compound; symmetry; case; theory; result
BaYMn2O5; P4/mmm; (101) surface, ending in half a plane of Ba over O; r2SCAN meta-GGA; outer atoms move out from slab middle (Ba) -0.24 Å
Ba2IrO5; Pnma; (001) surface, ending in Ba over O; r2SCAN meta-GGA; outer atoms move out from slab middle (Ba) -0.16 Å
WNi₄P₁₆(10-1); No. 15; P termination above Ni and 3 P; r2SCAN meta-GGA; outer atoms move out from slab middle (P) -0.16 Å
Ba₅Sb₄(001); No. 64; 2 Ba termination above Sb; r²SCAN+rVV10; outer atoms move out from slab middle (Ba) -0.24 Å
LaPt₂Sb₂(100); No. 11; Sb termination above LaPtSb; r2SCAN meta-GGA; outer atoms move out from slab middle (Sb) 0.03 Å
hexagonal hafnium diboride(10-10); -; half a layer of Hf termination above B; r2SCAN meta-GGA; outer atoms move out from slab middle (Hf) -0.08 Å
CoGeS(100); No. 14; S termination above Co; r2SCAN meta-GGA; outer atoms move out from slab middle (S) -0.24 Å
lead fluoroberyllate(100); No. 62; Pb termination above F; r²SCAN+rVV10; outer atoms move out from slab middle (Pb) -0.05 Å
yttrium metaborate(011); No. 72; O termination above O and B; r2SCAN meta-GGA; outer atoms move out from slab middle (O) 0.01 Å
Sc₂Rh₂Ga₃(010); No. 12; Sc₂Rh₂Ga₃ termination above Sc₂Rh₂Ga₃; r2SCAN meta-GGA; "outer atoms move out from slab middle (Rh) -0.13 Å; outer atoms move out from slab middle (Ga) 0.08 Å; outer atoms move out from slab middle (Sc) -0.16 Å"
Cd₄BeTe₅(110); No. 82; half a layer of Te termination above Cd; r²SCAN+rVV10; outer atoms move out from slab middle (Te) 0.18 Å
Cu₂MnGeSe₄(110); No. 31; MnSe termination above CuSe; r2SCAN meta-GGA; "outer atoms move out from slab middle (Mn) -1.05 Å; outer atoms move out from slab middle (Se) 0.05 Å"